Calculated properties

Calculations on a neutral Cs vacancy (site 1 of 2) in Cs2NaVF6 [R-3m] (40-atom cell) with r²SCAN (remark: doubtful: the cell isn't fully relaxed) yield a net spin moment of the cell of 7 μB and a largest spin moment on one atom of 1.623 μB.
Calculations on a titanium dopant on an aluminum site (site 1 of 3) in GaAl3Sb4 [Cc] (1 out of 12) with GGA-PBEsol yield a net spin moment of the cell of 1 μB and a largest spin moment on one atom of 0.826 μB.
With GGA-PBEsol, we obtain for a neutral palladium antisite on the scandium site in ScPd2Ni [P4/mmm] (32 atoms per supercell) (remark: doubtful) a net spin moment of the cell of 3.037 μB.
Calculations on a silicon dopant on a phosphorus site in dittmarite-type KH2CoPO5 (1 out of 4) with r2SCAN+rVV10 yield a net spin moment of the cell of 13 μB and a largest spin moment on one atom of 2.792 μB.
Calculations on a neutral gallium antisite on the antimony site (site 1 of 4) in Ga2AlSb3 [Pmm2] (24 atoms per supercell) with PBE0 (remark: doubtful) yield a net spin moment of the cell of 0.500 μB and a largest spin moment on one atom of 0.070 μB.
With r2SCAN+D3(BJ), we obtain for Zr substituting for Bi (site 3 of 3) in Bi3InTe6 [Cm] (1 in 9) (remark: doubtful) a net spin moment of the cell of 0.996 μB.
With GGA-PBEsol, we obtain for a zinc dopant on a cobalt site in Rb2AgCoCl6 [Fm-3m] (1 out of 4) a net spin moment of the cell of 0.991 μB and a largest spin moment on one atom of 0.315 μB.
Calculations on a neutral Ag-on-Pb antisite (site 1 of 2) in LiAgPb2Cl6 [R3] (40-atom cell) with HSE06 yield a net spin moment of the cell of 1 μB and a largest spin moment on one atom of 0.132 μB.
Calculations on a carbon dopant on a boron site (site 2 of 2) in BS2 (boron disulfide) [P2_1/c] (1 out of 8) with r2SCAN+D3(BJ)-ATM yield a net spin moment of the cell of 1 μB and a largest spin moment on one atom of 0.233 μB.
With LDA, we obtain for a bismuth dopant on a sulfur site in MgZn3S4 [P-43m] (1 out of 16) a net spin moment of the cell of 1 μB and a largest spin moment on one atom of 0.527 μB.
With GGA-PBEsol, we obtain for an indium dopant on a magnesium site in cubic magnesium peroxide (dopant: In, 6.25%) a net spin moment of the cell of 1 μB and a largest spin moment on one atom of 0.440 μB.
With PBEsol+D3, we obtain for a bismuth dopant on a tellurium site (site 4 of 4) in Cd5HgS2Te4 [P3m1] (1 out of 12) (remark: doubtful) a net spin moment of the cell of 0.456 μB and a largest spin moment on one atom of 0.062 μB.